Calculated properties

crystal, system, theory, remark, result
CH3-terminated α-cristobalite SiO2(101) (4.9 Si-CH3/nm²), "O atom (in CO2; bonded to C, and to Si of the surface) of reacted CO2 (turned into C2H3O2 (with CH3 from the slab, on Si)), surface coverage 0.61 nm⁻²", HSE06 ΔSCF on r²SCAN+rVV10 geometries, "its lab check passed, but had no case like this; other products may be lower", O 1s core-electron binding energy (CEBE) from the adsorbate-free substrate's vacuum level on a scale anchored to one measured line 537.94 eV; ΔBE(O 1s) vs. the substrate peak 1.19 eV
the gas-phase dissociation RhCp(CO)(N2) → RhCp(N2) + CO, -, PBE0-D3(BJ)//ωB97X-D3(BJ), not checked against measurements; a ground state's spin is unsure, energy required to break the bond at T = 0 K 2.26 eV
bare molybdenum(110), "reaction SiMe3(NMe2) → SiC4H12N* + CH3* (SiMe3(NMe2) = (dimethylamino)trimethylsilane), cell footprint 1.12 nm²", r²SCAN+rVV10, not checked against measurements, reaction energy to the adsorbed products relative to the separated reactants (annealed surface) -2.36 eV
"Ca–Fe pair (neutral atoms, isolated)", "lowest potential curve found, separated-atom asymptote set to zero", scalar-relativistic Hartree-Fock, not checked against measurements, interatomic potential at 1.1 Å 47.50 eV; interatomic potential at 1.2 Å 32.52 eV; interatomic potential at 1.3 Å 23.03 eV; interatomic potential at 1.4 Å 17.05 eV; interatomic potential at 1.5 Å 12.96 eV; interatomic potential at 1.6 Å 9.886 eV
gas-phase reaction SiMe3(GeH3) → SiMe3 + GeH3, -, a collision-limit estimate on CCSD(T)//PBE0-D3(BJ), not checked against measurements, upper limit of log10 k∞ (k∞ in s⁻¹) at 200 °C -16.7; upper limit of log10 k∞ (k∞ in s⁻¹) at 300 °C -10.6; upper limit of log10 k∞ (k∞ in s⁻¹) at 400 °C -6.3
baddeleyite-type HfO2, "W–H defect pair (W_Hf–H_i), most stable geometry for each charge state", DD-r²SCAN, the supercell may bias an open shell's anisotropy; not checked against measurements, "dE_f/dε for biaxial strain in the (001) plane, tension positive, q = 0 -17 meV/%; slope of defect formation energy vs. axial tensile strain, uniaxial stress in the [100] direction, q = 0 17 meV/%"
dissociation of adsorbed SiICH2CHCH2 into adsorbed SiCH2CHCH2 and an adsorbed I atom on Si-terminated PtSi(011) (axes b < a < c), -, rev-vdW-DF2, this method missed its lab check, "intrinsic activation energy of the surface step, from the adsorbed reactant 0.40 eV"
bare tungsten(110), "reaction nPrCOOH → C4H7O* + O* + H* (in which further bonds part too; nPrCOOH = butanoic acid), in-plane cell area 1.13 nm², pressure of the gas 10 Pa", transition-state theory on optB88-vdW//r²SCAN+rVV10, r2SCAN+rVV10 missed its lab check on sticking probabilities; other bonds change too; the adsorbed molecule has a nearly broken bond; with estimated vibrations, "lg(r_net / s⁻¹) per site, competing pathways excluded, T = 150 °C 4.4; lg(r_net / s⁻¹) per site, competing pathways excluded, T = 250 °C 4.4; lg(r_net / s⁻¹) per site, competing pathways excluded, T = 350 °C 4.4; lg(r_net / s⁻¹) per site, competing pathways excluded, T = 450 °C 4.3"